DFT results

[HSE06 + spin-orbit coupling] WMoSeS3 (P3m1), free holes: Seebeck coefficient at 600 K and a carrier concentration of 1e+18 cm⁻³ = 575 μV K⁻¹, Seebeck coefficient at 600 K and a carrier concentration of 1e+19 cm⁻³ = 378 μV K⁻¹, Seebeck coefficient at 600 K and a carrier concentration of 1e+20 cm⁻³ = 189 μV K⁻¹, Seebeck coefficient at 600 K and a carrier concentration of 1e+21 cm⁻³ = 70 μV K⁻¹